DFT results

SnPtS4 (C2/m, #12), -2% equibiaxial strain in (100)
functional: PBE+D3(BJ)
distance from S to its farthest first-shell neighbor: 2.544 Å
perpendicular strain ε⊥ along the (100) normal: 2.678 %

Mo2S3Te (Imm2), -0.8% uniaxial strain along [100]
functional: PBE+D3(BJ)
distance from S to its farthest first-shell neighbor: 2.420 Å
average strain perpendicular to the loading direction: 0.150 %

Ti3SeS2 (Cm, #8), under uniaxial strain of +0.8% in the [100] direction
functional: PBEsol
distance from S to its farthest first-shell neighbor: 2.522 Å
average strain perpendicular to the loading direction: -0.154 %

Na2Bi2S3Te (Cm, #8), under uniaxial strain of +0.8% in the [100] direction
functional: PBE
distance from S to its farthest first-shell neighbor: 3.297 Å
average strain perpendicular to the loading direction: -0.153 %